First-principles data

| formula | space group | case | method | result |
|---|---|---|---|---|
| Fe5Pt4Co | P4/mmm | - | PET-OMat-S (machine-learned potential) | modulus of rigidity (Hill average) 79.02 GPa; E_Hill 209.0 GPa; C11 312.1 GPa; C12 93.11 GPa; C13 169.9 GPa; C33 280.8 GPa |
| Cd8SeTe7 | Pmm2 | on the lattice of Hg8SeTe7 | GGA-PBEsol | modulus of rigidity (Hill average) 14.41 GPa; E_Hill 38.59 GPa; Poisson's ratio (Hill) 0.339; v_L (polycrystal) 3.209 km/s; transverse sound velocity v_t of the polycrystalline aggregate 1.583 km/s |